Calculated properties

DFT (r2SCAN) predicts that Mg3Rh2Sn2 (space group R-3m) has a compression modulus of 97 GPa.

DFT (r2SCAN) predicts that Ti45Se16 (space group C2/m) has a compression modulus of 128 GPa.

DFT (r2SCAN) predicts that Sr2ScPd4Ge3 (space group P-4m2, no. 115) has a compression modulus of 90 GPa.

DFT (r2SCAN) predicts that TaNb14Sn (space group P4/mmm, no. 123) has a compression modulus of 172 GPa.

DFT (r2SCAN) gives Ca3BN3 (space group P4/mmm) a compression modulus of 88 GPa.

r2SCAN+U predicts that Fe2V4O13 (space group P21/c, no. 14) has a compression modulus of 43 GPa.

r2SCAN+U gives Li2CoW2O8 (space group P-1, no. 2) a compression modulus of 121 GPa.

DFT (r2SCAN) gives Zr4RuRh3 (space group P4/mmm, no. 123) a compression modulus of 179 GPa.